Calculated properties

According to ωB97X-D3(BJ), the product complex of the gas-phase ligand exchange Nb(N(CH3)2)5 + BH3 → NbH(N(CH3)2)4 + BH2N(CH3)2 (singlet state) has a B-N bond distance (bond that forms during the reaction) of 1.57 angstrom and a Mayer bond order (MBO) of the B–N bond created during the reaction of 0.75.